DFT results

* tetragonal Pt$_{3}$PdS$_{4}$ (P4$_{2}$/m, tetragonal), point defect I$_{S}$, 1 out of 16: MACE-MPA-0 (machine-learned potential) energy of substitution 1.63 eV
* monoclinic WBa$_{2}$O$_{3}$F$_{4}$ (Cc, monoclinic), point defect H$_{O}$ (site 2 of 3), 1 out of 12: r2SCAN energy of substitution 4.23 eV
* tetragonal GaZn$_{2}$CuTe$_{4}$ (I$\bar{4}$2m, tetragonal), point defect Sb$_{Te}$, 1 out of 16: PET-OMAD-S (machine-learned potential) energy of substitution 0.91 eV
* tetragonal Lu$_{2}$BaO$_{4}$ (I4$_{1}$/amd, tetragonal), point defect S$_{O}$, 1 out of 16: r2SCAN energy of substitution 2.39 eV
* Pd2NiTe4 (C2/m), Mn substituting for Pd, 1 in 8: MACE-MPA-0 (machine-learned potential) energy of substitution 0.33 eV
* Ag2GaBSe4 (I-4), Al substituting for Ga, 1 in 4: PBEsol energy of substitution -0.60 eV
* hexagonal TiO (P$\bar{6}$2m, hexagonal), point defect Ta$_{Ti}$ (6-fold site), 1 out of 18: PBEsol energy of substitution 2.45 eV
* Hf4IrPd (P4/mcc), Au substituting for Pd, 1 in 4: r2SCAN energy of substitution 0.27 eV
* corundum-type V$_{2}$O$_{3}$, point defect Zr$_{V}$, 1 out of 16: r2SCAN energy of substitution -2.07 eV
* tetragonal Ga$_{3}$Pt$_{4}$Y$_{2}$Si (P$\bar{4}$m2, tetragonal), point defect Pb$_{Si}$, 1 out of 4: optB86b-vdW (remark: doubtful: it includes the strain energy of another functional's geometry) energy of substitution 1.78 eV
* trigonal Sn$_{2}$Pb$_{3}$MgS$_{6}$ (P3m1, trigonal), point defect Ag$_{Pb}$ (site 1 of 3), 1 out of 9: PBEsol energy of substitution 1.21 eV
* Ni2Si (P-62m), In substituting for Si (11-fold site), 1 in 9: PBEsol energy of substitution 2.10 eV
* D022 Al$_{3}$Nb, point defect Rh$_{Al}$ (site 2 of 2), 1 out of 27: GAM (remark: doubtful: it includes the strain energy of another functional's geometry) energy of substitution 0.22 eV
* tetragonal Al (I4/mmm, tetragonal), point defect Be$_{Al}$, 1 out of 36: HSE06 energy of substitution 0.71 eV
* tetragonal Ca$_{2}$TeF$_{2}$ (I4/mmm, tetragonal), point defect Na$_{Ca}$, 1 out of 10: r2SCAN energy of substitution 2.31 eV
* monoclinic ordered Sn$_{0.125}$Ge$_{0.4375}$Si$_{0.4375}$ (Pm, monoclinic), point defect Sb$_{Sn}$ (next to 3 Ge and 1 Si), 1 out of 4: HSE06 energy of substitution 0.58 eV